First-principles data

[r²SCAN on r²SCAN+rVV10 geometries] α-cristobalite SiO2(101) with 4.9 single silanols per nm², Hf atom (in C5H7HfO2; bonded to 2 O and 5 C, and to O of the surface) of the adsorbed product of the step O-Hf(C5H5)(NMe2)(OH)* + H2O → O-Hf(C5H5)(OH)2* + HNMe2 (earlier: HfCp(NMe2)3 binds at O-H and loses NMe2 as HNMe2, then H2O replaces the grafted group's NMe2 with OH, releasing HNMe2), coverage 0.61 per nm² (remark: the product may have lower forms): Bader charge of Hf (ground state) = 2.49 e, Bader charge of Hf (with the core hole, counting its charge) = 2.56 e, adsorbate's gain of Bader electrons with the core hole (which overstates the charge transfer) = 0.24
[DFT-r2SCAN] monoclinic HfO2 in P21/c, interstitial Ir, charge -1: Bader charge of Hf (one atom 2.8 Å from the defect's centre) = 2.58 e, Bader charge of O (mean over 2 atoms 2.9 Å from the defect's centre, the lower in value of 2 sorts there) = -1.33 e, Bader charge of O (one atom 2.9 Å from the defect's centre, the higher in value of 2 sorts there) = -1.29 e, Bader charge of Hf (one atom 2.9 Å from the defect's centre) = 2.61 e, Bader charge of O (one atom 3.0 Å from the defect's centre) = -1.35 e, Bader charge of O (one atom 3.1 Å from the defect's centre) = -1.30 e
[DFT-r2SCAN] HfZrO4 in Pc, Y on Zr's site, polar orthorhombic phase, Hf and Zr in alternate (001) planes, charge -1, atom: Hf with 7 O at 2.04 to 2.28 Å, 3.7 Å from the defect: Bader charge of Hf (ground state) = 2.64 e, change in the Bader charge of Hf (from the perfect crystal) = -0.02 e
[DFT-r2SCAN] TiN(001)–amorphous HfO2–TiN(001) junction with O added at an areal density of 5.2 nm⁻², Hf atom (bonded to 6 O at 2.06 to 2.33 Å and 1 N at 2.44 Å; 3.4 Å from the defect's centre; 3.4 Å into the amorphous HfO2 from the electrode's outer plane) at C on O's site (in the electrode's outer plane) in a stack (remark: one small model of the interface; the stack has a lower, rebuilt form; includes a wider rearrangement of the stack; atoms move off their sites): Bader charge of Hf (ground state) = 2.72 e, gain of electrons on the atom with a core hole (in the bands within about 1 eV of the Fermi level) = 0.23